Computed values

Crystal  Symmetry  System  Method  Ionization energy [eV]
Ag2O3  Fdd2, orthorhombic  (010) facet, 12.9 Å thick  r2SCAN  6.80
Al2GaPAs2  Imm2, orthorhombic  (100) facet, 4.0 Å thick  HSE06@PBE  5.97
monoclinic ZrO2  -  (010) facet, 5.2 Å thick  PBEsol  3.83
high-temperature clinoenstatite (MgSiO3)  -  (001) facet, 5.0 Å thick  PBEsol+D3(BJ)  5.76
SnGe2SSe2  P3m1, trigonal  (11-20) facet, 4.0 Å thick  r2SCAN+rVV10  5.08
Hf3ZrS5Se3  Pm, monoclinic  atomically thin sheet, N = 2 layers  HSE06@PBE  6.38
wurtzite MgSe  P63mc, hexagonal  (10-10) facet, 11.0 Å thick  HSE06@PBE  6.88
trigonal Y2O2S  -  (11-20) facet, 3.8 Å thick  vdW-DF-cx  4.77